Simulation summary

Task: estimate the PBE result for orthorhombic ordered Ge0.5Si0.5O2 (Pmn2_1) (remark: doubtful: it includes the strain energy of another functional's geometry).
Answer: E_form -2.0 eV/atom

Task: estimate the SevenNet-0 (machine-learned potential) result for orthorhombic ZrTaMo (Cmmm) (superlattice with a 1 + 1 repeat).
Answer: VRH shear modulus G 17.30 GPa, Hill-averaged Young's modulus 49.99 GPa, Poisson's ratio (Hill) 0.445, vL (polycrystal) 3.999 km s⁻¹, speed of sound (shear waves, polycrystal) 1.260 km s⁻¹ and Debye temperature from elastic constants 161.0 K

Task: estimate the LDA (VWN) result for monoclinic AlVSe4 (P2/m).
Answer: N(E) within ~0.4 eV of EF 0.530 states/eV per atom and highest spin moment of any atom 0.000 μB

Q: What does PET-OMAD-S (machine-learned potential) give for monoclinic Cd4Zn2Se3S3 (Pc) (superlattice with a 2 + 2 repeat)?
A: The mean atomic volume is 24 Å³ per atom.

Task: estimate the PBE result for orthorhombic PtPdGe2 (Pmc2_1).
Answer: N(E) within ~0.4 eV of EF 0.291 states/eV per atom

Task: estimate the r2SCAN result for orthorhombic FePt2Ni (Pmmm).
Answer: N(E) within ~0.4 eV of EF 0.768 states/eV per atom, spin polarization ratio near the Fermi energy -54.65 % and highest spin moment of any atom 3.283 μB

Task: estimate the r2SCAN result for Mg2CdAs2 (P-4m2) (remark: doubtful: it includes the strain energy of another functional's geometry).
Answer: E_form -0.5 eV/atom

Task: estimate the LDA result for trigonal MgSn2I3Br3 (P-31m) (superlattice with a 2 + 2 repeat).
Answer: E_form -1.1 eV/atom